{"compound": "Sc2Te", "space_group": "I4/mmm", "system": "neutral interstitial H atom, supercell of 30 atoms, under scandium-rich conditions", "method": "r2SCAN", "formation energy [eV]": -0.76}
{"compound": "RbCrSnSe4", "space_group": "Pm", "system": "neutral missing Se atom (site 2 of 4), pure-element reservoirs, 28-atom supercell", "method": "PBEsol", "remark": "doubtful: the cells may differ in a second way, such as a distortion that only some of them made, so their differences needn't come from the stated change", "formation energy [eV]": 1.42}
{"compound": "Ba2ZnAl7", "space_group": "P-4m2", "system": "neutral missing Ba atom, pure-element reservoirs, 40-atom supercell", "method": "HSE06", "remark": "doubtful: it includes the strain energy of another functional's geometry", "formation energy [eV]": 3.63}
{"compound": "WPtAl", "space_group": "I-4m2", "system": "neutral missing W atom (next to 6 Al, 4 Pt and 2 W), pure-element reservoirs, 24-atom supercell", "method": "MACE-MPA-0 (machine-learned potential)", "formation energy [eV]": 0.78}
{"compound": "ordered Ta0.5Nb0.5WS4", "space_group": "P3m1", "system": "neutral missing W atom (site 1 of 2), pure-element reservoirs, 36-atom supercell", "method": "r2SCAN+rVV10", "formation energy [eV]": 5.71}
{"compound": "Pt2CuAl", "space_group": "Pmmm", "system": "neutral missing Pt atom, pure-element reservoirs, 32-atom supercell", "method": "r2SCAN", "formation energy [eV]": 2.00}
{"compound": "Si8CGe7", "space_group": "Pmm2", "system": "neutral missing Si atom (site 2 of 6), pure-element reservoirs, 32-atom supercell", "method": "r2SCAN", "formation energy [eV]": 2.53}
{"compound": "Ba3MgTaNbO9", "space_group": "P3m1", "system": "neutral Ba interstitial, pure-element reservoirs, 30-atom supercell", "method": "AM05", "remark": "doubtful: it includes the strain energy of another functional's geometry", "formation energy [eV]": 7.15}
{"compound": "GaAlO3", "space_group": "Cm", "system": "neutral Ga-on-Al antisite (site 1 of 3), 30-atom cell, from the pure elements", "method": "LDA", "remark": "doubtful: it includes the strain energy of another functional's geometry", "formation energy [eV]": 3.47}
{"compound": "La2PtAuZn4", "space_group": "Amm2", "system": "neutral Pt antisite on the La site (next to 3 Au and 10 Zn), pure-element reservoirs, 32-atom supercell", "method": "PET-MAD-S 1.6 (machine-learned potential)", "formation energy [eV]": 1.77}
{"compound": "Ba6Ga5O", "space_group": "R-3c", "system": "neutral missing Ba atom, pure-element reservoirs, 24-atom supercell", "method": "MACE-MPA-0 (machine-learned potential)", "formation energy [eV]": 1.14}
{"compound": "Rb2KYF6", "space_group": "P21/c", "system": "neutral Xe interstitial, 40-atom cell, from the pure elements", "method": "r2SCAN", "formation energy [eV]": 1.50}
{"compound": "ordered Cd0.375Hg0.5Zn0.125S", "space_group": "Pm", "system": "neutral missing S atom (site 3 of 8), pure-element reservoirs, 32-atom supercell", "method": "PET-OMAD-S (machine-learned potential)", "formation energy [eV]": 1.53}
{"compound": "Mg2CdZn3S6", "space_group": "Cm", "system": "neutral S vacancy (next to 1 Cd, 1 Mg and 2 Zn), 48-atom cell, from the pure elements", "method": "r2SCAN+D4", "remark": "doubtful: it includes the strain energy of another functional's geometry", "formation energy [eV]": 3.82}
{"compound": "Ga2B4As3Sb3", "space_group": "P3m1", "system": "neutral missing Ga atom (next to 4 As), pure-element reservoirs, 36-atom supercell", "method": "PBEsol+D3(BJ)", "remark": "doubtful: it includes the strain energy of another functional's geometry", "formation energy [eV]": 1.71}
{"compound": "Mg3Zn8Sn", "space_group": "P3m1", "system": "neutral missing Zn atom (site 2 of 4), pure-element reservoirs, 36-atom supercell", "method": "PBEsol", "formation energy [eV]": 0.39}